DFT results

Within r2SCAN meta-GGA, substitutional Pb on the Al site (Pb_Al) in ordered Hf0.5Ti1.5Al [#164] (sublattice concentration 1/12) is found to have a density of states within about 0.4 eV of the Fermi level of 0.910 states/eV per atom.
Within r2SCAN+rVV10, substitutional Cd on the Sc site (Cd_Sc) in NiAs-type scandium monotelluride [#194] (sublattice concentration 1/24) is found to have a density of states within about 0.4 eV of the Fermi level of 0.701 states/eV per atom.
Within HSE06 hybrid DFT, Y2AuZn5 intermetallic [#11] is found to have a density of states within about 0.4 eV of the Fermi level of 0.439 states/eV per atom.
Within HISS, substitutional Sb on the Si site (Sb_Si) (4-fold site) in molybdenum cobalt nickel silicide (Mo2CoNiSi2) [#160] (sublattice concentration 1/8) (remark: doubtful: the k-mesh, or the interpolation on it, may be too coarse) is found to have a density of states within about 0.4 eV of the Fermi level of 0.561 states/eV per atom.
A neutral Ag antisite on the Ga site (Ag_Ga) in Ba4Ag2Ga intermetallic [#166] (28-atom simulation cell) was studied in DFT (PBEsol), where its density of states within about 0.4 eV of the Fermi level equals 0.833 states/eV per atom.
YPd4Au3 intermetallic [#51] was studied in optPBE-vdW, where its density of states within about 0.4 eV of the Fermi level equals 0.335 states/eV per atom.
ordered Ta0.375Nb0.625 [#123] was studied in DFT (PBEsol), where its density of states within about 0.4 eV of the Fermi level equals 1.380 states/eV per atom.
A neutral Al vacancy in Ag6InAl [P4/mmm] (32-atom cell) was studied in r2SCAN meta-GGA, where its density of states within about 0.4 eV of the Fermi level equals 0.301 states/eV per atom.